Computed values

| Crystal | Symmetry | System | Theory | Surface energy per unit area [J/m²] |
|---|---|---|---|---|
| (130)-oriented V₂TaC surface | Cmcm | - | DFT (r2SCAN) | 3.13 |
| (111)-oriented Tc₂TaTi surface | Fm3̄m | - | DFT (r2SCAN) | 3.25 |
| TaRu2Pt | P4/mmm | (221) surface | DFT (r2SCAN) | 2.90 |
| (303̄1)-oriented FeScGe surface | P6̄2m | - | DFT (r2SCAN) | 1.73 |